crystal  case  functional  remark  C_Q(¹⁷O) [MHz]
amorphous InGaZnO_x (In/Ga/Zn molar ratio 1/4/1)  O atom (bonded to 3 In; 3.96 Å from the defect) at an O vacancy (charge 0; the missing O was bonded to 3 Ga; nearest metals Ga at 1.4 Å, Ga at 1.7 Å, Ga at 2.0 Å, Ga at 3.3 Å and Ga at 3.7 Å)  LAK on r²SCAN geometries  such values missed their lab check; a learned potential made the glass; includes a lasting rearrangement of the glass  4.66